Simulation summary

| compound | system | theory | remark | EB(O 1s) (adsorbate-free surface E_vac = 0, calibrated to one experimental line) [eV] | EB(O 1s) − EB(substrate O 1s) [eV] |
|---|---|---|---|---|---|
| α-cristobalite SiO2(101) with 2.4 OSiMe3 and 2.4 OH per nm² | O atom (in a molecule with no bond to the surface; bonded to H and C; donating an H bond to O) of intact adsorbed acetic acid, coverage 0.61 per nm² | PBEsol ΔSCF on r2SCAN+rVV10 geometries | its lab check passed, but had no case like this; one of several forms of this termination; at best metastable, as a reacted form is lower | 538.53 | 1.31 |